First-principles data

cubic CrMo2Ta (F-43m) / r2SCAN / plasma frequency ωp 6.31 eV / RMS Fermi velocity 6.25 ×10⁵ m/s / resistivity–mean free path product (ρλ) 8.34 ×10⁻¹⁶ Ω m² / spin polarization P of the electric current -13 %
monoclinic C9Zr10 (C2/c) / r2SCAN / plasma frequency ωp 2.38 eV / RMS Fermi velocity 3.67 ×10⁵ m/s / resistivity–mean free path product (ρλ) 35.6 ×10⁻¹⁶ Ω m² / ħω_p,min 2.06 eV / largest principal plasma frequency 2.76 eV / resistivity–mean free path product along the best axis 27.5 ×10⁻¹⁶ Ω m²
orthorhombic Al5CaPt2 (Immm) / r2SCAN / plasma frequency ωp 5.05 eV / RMS Fermi velocity 8.22 ×10⁵ m/s / resistivity–mean free path product (ρλ) 16.9 ×10⁻¹⁶ Ω m² / ħω_p,min 4.69 eV / largest principal plasma frequency 5.58 eV / resistivity–mean free path product along the best axis 13.6 ×10⁻¹⁶ Ω m²
tetragonal FeMnNbTi (P4mm) / r2SCAN / plasma frequency ωp 3.48 eV / RMS Fermi velocity 4.73 ×10⁵ m/s / resistivity–mean free path product (ρλ) 20.3 ×10⁻¹⁶ Ω m² / ħω_p,min 2.72 eV / largest principal plasma frequency 3.80 eV / resistivity–mean free path product along the best axis 17.2 ×10⁻¹⁶ Ω m²
tetragonal CaPt4Si2 (P42/mnm) / r2SCAN / plasma frequency ωp 3.97 eV / RMS Fermi velocity 4.84 ×10⁵ m/s / resistivity–mean free path product (ρλ) 16.6 ×10⁻¹⁶ Ω m² / ħω_p,min 3.15 eV / largest principal plasma frequency 5.23 eV / resistivity–mean free path product along the best axis 10.6 ×10⁻¹⁶ Ω m²
trigonal Cr8Ta3Ti (P3m1) / r2SCAN / plasma frequency ωp 2.99 eV / RMS Fermi velocity 2.66 ×10⁵ m/s / resistivity–mean free path product (ρλ) 15.9 ×10⁻¹⁶ Ω m² / ħω_p,min 2.95 eV / largest principal plasma frequency 3.01 eV / resistivity–mean free path product along the best axis 13.7 ×10⁻¹⁶ Ω m²
Y5IrPd2 (Pbam) / r2SCAN / plasma frequency ωp 2.56 eV / RMS Fermi velocity 2.94 ×10⁵ m/s / resistivity–mean free path product (ρλ) 24.1 ×10⁻¹⁶ Ω m² / ħω_p,min 1.92 eV / largest principal plasma frequency 3.32 eV / resistivity–mean free path product along the best axis 15.1 ×10⁻¹⁶ Ω m²
orthorhombic Au3SiY2 (Fmmm) / r2SCAN / plasma frequency ωp 3.70 eV / RMS Fermi velocity 4.24 ×10⁵ m/s / resistivity–mean free path product (ρλ) 18.0 ×10⁻¹⁶ Ω m² / ħω_p,min 2.97 eV / largest principal plasma frequency 4.04 eV / resistivity–mean free path product along the best axis 15.8 ×10⁻¹⁶ Ω m²
orthorhombic B6RuY2 (Pbam) / r2SCAN / plasma frequency ωp 1.55 eV / RMS Fermi velocity 3.32 ×10⁵ m/s / resistivity–mean free path product (ρλ) 75.1 ×10⁻¹⁶ Ω m² / ħω_p,min 1.16 eV / largest principal plasma frequency 1.73 eV / resistivity–mean free path product along the best axis 60.9 ×10⁻¹⁶ Ω m²
monoclinic Hf4InTi (C2/m) / r2SCAN / plasma frequency ωp 2.83 eV / RMS Fermi velocity 2.79 ×10⁵ m/s / resistivity–mean free path product (ρλ) 18.5 ×10⁻¹⁶ Ω m² / ħω_p,min 2.48 eV / largest principal plasma frequency 3.32 eV / resistivity–mean free path product along the best axis 14.1 ×10⁻¹⁶ Ω m²
tetragonal Ca4PuS5 (I4/mmm) / r2SCAN / plasma frequency ωp 1.01 eV / RMS Fermi velocity 2.36 ×10⁵ m/s / resistivity–mean free path product (ρλ) 125 ×10⁻¹⁶ Ω m² / ħω_p,min 0.25 eV / largest principal plasma frequency 1.22 eV / resistivity–mean free path product along the best axis 85.6 ×10⁻¹⁶ Ω m²
cubic AlY2Zn (Fm-3m) / r2SCAN / plasma frequency ωp 3.48 eV / RMS Fermi velocity 4.32 ×10⁵ m/s / resistivity–mean free path product (ρλ) 19.0 ×10⁻¹⁶ Ω m²
tetragonal AlFe2V (P4/mmm) / r2SCAN / plasma frequency ωp 2.09 eV / RMS Fermi velocity 2.43 ×10⁵ m/s / resistivity–mean free path product (ρλ) 38.9 ×10⁻¹⁶ Ω m² / ħω_p,min 1.63 eV / largest principal plasma frequency 2.29 eV / resistivity–mean free path product along the best axis 31.6 ×10⁻¹⁶ Ω m²
hexagonal Ge3NdV (P63/mmc) / r2SCAN / plasma frequency ωp 0.86 eV / RMS Fermi velocity 2.02 ×10⁵ m/s / resistivity–mean free path product (ρλ) 157 ×10⁻¹⁶ Ω m² / ħω_p,min 0.84 eV / largest principal plasma frequency 0.87 eV / resistivity–mean free path product along the best axis 146 ×10⁻¹⁶ Ω m²
Mg6Pd5Sn (Immm) / r2SCAN / plasma frequency ωp 6.14 eV / RMS Fermi velocity 8.61 ×10⁵ m/s / resistivity–mean free path product (ρλ) 11.6 ×10⁻¹⁶ Ω m² / ħω_p,min 5.61 eV / largest principal plasma frequency 6.54 eV / resistivity–mean free path product along the best axis 10.5 ×10⁻¹⁶ Ω m²
tetragonal NbSbTi (I4/mmm) / r2SCAN / plasma frequency ωp 2.58 eV / RMS Fermi velocity 2.91 ×10⁵ m/s / resistivity–mean free path product (ρλ) 23.2 ×10⁻¹⁶ Ω m² / ħω_p,min 1.72 eV / largest principal plasma frequency 2.92 eV / resistivity–mean free path product along the best axis 18.8 ×10⁻¹⁶ Ω m²